Simulation summary

Formula	Space group	Case	Method	Remark	Energy relative to the most stable step site [eV]
RuAl intermetallic	#221	adsorbed atomic H on the (110) surface, unreconstructed, with the step along [1-11], on the vicinal (5 4 -1) surface with terraces 10.9 Å wide, one H per 10.3 Å of step, with H at the step, bonded to 1 Ru of the terrace and 1 Ru of the step's edge	DFT-PBEsol	not checked against measurements; on a coarse k-mesh; may be a saddle	0.12
TiN	Fm-3m	adsorbed atomic N on the (100) surface, unreconstructed, with the step along [010], on the vicinal (501) surface with terraces 10.5 Å wide, one N per 8.4 Å of step, with N at the step, bonded to 1 N of the terrace, 1 Ti of the step's foot and 1 Ti of the terrace	DFT-PBEsol	not checked against measurements; on a coarse k-mesh; may be a saddle	1.51
Cu	Fm-3m	adsorbed atomic Br on the (111) surface, unreconstructed, with the A step (close-packed, with a square microfacet), on the vicinal (557) surface with terraces 12.4 Å wide, one Br per 7.6 Å of step, with Br at the step, in an hcp hollow, bonded to 2 Cu of the terrace and 1 Cu of the step's foot	DFT-PBEsol	not checked against measurements; on a coarse k-mesh; may be a saddle	0.37